Calculated properties

rhombohedral C$_3$Ge$_2$Ti$_5$ (R$\bar{3}$m)
functional: DFT-r2SCAN
volume: 12.7 Å³/atom